Crystal & Symmetry & Case & Theory & Remark & Result \\
\hline
Ti7C3N4 & I4mm & +3% biaxial strain in the (001) plane & DFT (PBEsol) & - & strain normal to the (001) plane -1.247 % \\
ZrGeSi$_2$O$_8$ & #12 & under an applied pressure of 8 GPa & GW (G0W0@PBE) & - & calculated band gap 5.1 eV \\
InBSb$_2$ & #115 & (001) in-plane biaxial strain of +2%, no out-of-plane cell relaxation & PET-OMAD-S (machine-learned potential) & without LO-TO splitting & highest zone-center phonon 472 cm-1 \\
AlGaAu$_2$S$_4$ & #82 & under an applied pressure of 6 GPa & DFT (PBE) & - & change in volume -6.837 % \\